DFT results

crystal & case & functional & remark & result \\
\hline
a bilayer of MoSSe (S-Mo-Se from the bottom) on MoSSe (Se-Mo-S from the bottom) in AbA AbA stacking & at -2% biaxial strain, sites lettered from the bottom, anions in capitals & HSE06-D3(BJ) on r2SCAN+rVV10 geometries & not checked against measurements; sensitive to the layer spacing, which this method didn't relax & energy measured from that of the AbA BcB registry 121.96 meV per unit cell \\
bilayer of H-WSeTe (Se-W-Te from the bottom) in AbA AbA stacking & site order: bottom to top, uppercase = anion & r2SCAN+rVV10 & not checked against measurements & energy measured from that of the AbA BcB registry 78.40 meV per unit cell; interlayer spacing d (between the facing atomic planes) 4.044 Å; potential step ΔV (upper minus lower vacuum) 1407.8 mV \\